Ru3Ge in Pm-3m, no. 221, constrained to the Fe3Ge lattice by PBEsol → mean distance to the nearest neighbour 2.543 Å, mean distance from the Ru site to its 12 nearest neighbours 2.543 Å
tungsten diselenide, two-dimensional crystal, biaxial in-plane strain ε = +1% by PBEsol → mean distance to the nearest neighbour 2.531 Å, height between the outermost atoms 3.325 Å, shortest distance from W to its first shell of neighbours 2.531 Å, longest distance from W to its first shell of neighbours 2.531 Å
MgCdZnO3 in P3m1, +4.5% uniaxial strain along [0001], other dimensions held by PBE → mean distance to the nearest neighbour 2.062 Å, shortest distance from Cd to its first shell of neighbours 2.213 Å, longest distance from Cd to its first shell of neighbours 2.295 Å
Ti2IrPtSi4 in Pm, no. 6, applied [010]–[100] shear of +0.75% by PBEsol → mean distance to the nearest neighbour 2.393 Å, shortest distance from Ir to its first shell of neighbours 2.397 Å, longest distance from Ir to its first shell of neighbours 2.582 Å